Calculated properties

Q: What does SevenNet-0 (machine-learned potential) give for SnSi5C6 in P3m1?
A: The second-order elastic constant C44 is 93.94 GPa, the polycrystalline Poisson's ratio ν (Hill average) is 0.266, the empirically estimated Vickers hardness is 15.53 GPa, the longitudinal sound speed in the polycrystalline material is 8.992 km s⁻¹, the isotropic aggregate V_S is 5.076 km s⁻¹ and the Debye temperature (elastic) is 745.1 K.

Q: What does GGA-PBE give for BaCaTi2O6 in P4/mmm (ordered, space group P4/mmm, 67% unlike pairs) (remark: doubtful: it includes the strain energy of another functional's geometry)?
A: The energy difference ΔE with respect to the Fm-3m ordered configuration is -6.618 meV/atom.

Q: What does r²SCAN give for Sn2SeTe in P4/mmm (+0.75% biaxial strain parallel to (100))?
A: The calculated band gap is 0.00 eV.

Q: What does PET-OMat-S (machine-learned potential) give for GeSi4C5 in P3m1?
A: The G_H is 174.3 GPa, the Hill-averaged Young's modulus is 405.2 GPa, the second-order elastic constant C11 is 459.5 GPa, the second-order elastic constant C12 is 91.61 GPa, the second-order elastic constant C13 is 48.51 GPa and the second-order elastic constant C33 is 502.2 GPa.

Task: estimate the r²SCAN result for Cs2Sn2Cl3I3 in P-4m2 (remark: doubtful: it includes the strain energy of another functional's geometry).
Answer: E_form -1.37 eV per atom

Q: What does GFN1-xTB (tight binding) give for Ti3NbO8 in P2/m (under biaxial strain of +3% in the (100) plane, other dimensions fixed)?
A: The density of electronic states g(E) within roughly 0.4 eV on either side of the Fermi level is 0.317 states/eV per atom, the energy relative to the unstrained structure is 15.19 meV/atom and the average in-plane normal stress (+ tensile, − compressive) is 8.082 GPa.

Task: estimate the GGA-PBE result for Fe6CuSn4 in R-3m.
Answer: calculated band gap 0.00 eV

Task: estimate the RPBE result for TaNbN2 in P-6.
Answer: V/N 11.9 Å3/atom